First-principles data

Within TASK, an N vacancy near the Si3N4/Al0.25Ga0.75N interface, polar faces of Al0.25Ga0.75N (Si3N4/Al0.25Ga0.75N interface #2 (N-polar, (000-1)), 1.8 Å on the amorphous Si3N4 side, bonded to 3 Si) (remark: one site in one model; shallow levels aren't counted) is found to have a lowest-energy charge state with the Fermi level at the Al0.25Ga0.75N valence band edge of 3 e and a stable charge state for the Fermi level at the Al0.25Ga0.75N conduction band minimum of -1 e.
a Ga dangling bond (backed by three N) with added F near the interface of SiO2 on the polar faces of Al0.25Ga0.75N (0.5 Å deep in Al0.25Ga0.75N, measured from interface 1, its cation face (0001) adjoining SiO2) was studied in HISS (remark: one site in one model; shallow levels aren't counted; a lower structure may be missing; the passivant doesn't stay bonded at the defect; the defect moves or rebonds away from this site), where its lowest-energy charge state with the Fermi level at the Al0.25Ga0.75N valence band edge equals 0.00 e and its stable charge state for the Fermi level at the Al0.25Ga0.75N conduction band minimum equals -1 e.
Within HISS, a Ga dangling bond (backed by three N) near the interface of Al2O3 on Al0.25Ga0.75N(0001) (0.8 Å into the Al0.25Ga0.75N from interface 1, the Ga face, (0001), of Al0.25Ga0.75N against Al2O3) (remark: one site in one model; shallow levels aren't counted) is found to have a lowest-energy charge state with the Fermi level at the Al0.25Ga0.75N valence band edge of 1 e and a stable charge state for the Fermi level at the Al0.25Ga0.75N conduction band minimum of -1 e.